Calculated properties

r2SCAN meta-GGA predicts that ZnCu4La2Ge3 (P-4m2, #115) has a shear modulus of 53.6 GPa, a Young's modulus of 137 GPa, a Poisson ratio of 0.27, a density of 7.53 g/cm³, a hydrostatic bulk modulus of 100 GPa and a universal anisotropy index of 0.46. r2SCAN meta-GGA gives VCr3Al2C2 (P3m1) an elastic constant (C11) of 337 GPa, an elastic constant (C12) of 61.0 GPa, an elastic constant (C13) of 76.5 GPa, an elastic constant (C33) of 319 GPa, an elastic constant (C44) of 134 GPa and an elastic constant (C14) of -1.8 GPa.